Q: What does PBE give for BaLaFe7 (No. 166) (transition: Curie)?
A: The energy of the spin-disordered state relative to the magnetically ordered state is 181 meV per spin, the local magnetic moment ratio m_disordered/m_ordered is 89 % and the P(spin-disordered) − P(spin-ordered) is -1.1 GPa.

Task: estimate the HSEsol result for CsTlTiO3 (No. 129).
Answer: calculated bandgap 3.00 eV

Task: estimate the PBE result for Zr2FeCo3 (No. 166).
Answer: calculated density 8.23 g cm⁻³, E_compound − E_competing phases -5 meV atom⁻¹, E_coh per atom 5.72 eV per atom and total density of states (TDOS) at EF 1.04 per eV per atom

Q: What does r2SCAN give for Rb2BiTaO6 (No. 225)?
A: The optical dielectric constant calculated with r2SCAN is 5.53.

Q: What does PBE give for CaNiF5 (No. 15)?
A: The formation energy per atom is -2.60 eV per atom.

Q: What does r2SCAN+U+rVV10 give for lithium nickel oxide (No. 14)?
A: The net magnetic moment μ is 0.00 μB/atom.

Q: What does r2SCAN give for Na4Al2Si4O12(O2) (No. 42)?
A: The net magnetic moment μ is 0.00 μB/atom.

Task: estimate the r2SCAN+U result for V2O3 (C2/m).
Answer: largest atomic magnetic moment 1.54 Bohr magnetons, saturation magnetic polarisation Js 0.00 T and energy of the lowest non-ferromagnetic order relative to the ferromagnetic state -7 meV per magnetic atom
Measurements on V2O3 (monoclinic, C2/c) find an ordered moment of 1.2 μB (for V, neutron diffraction).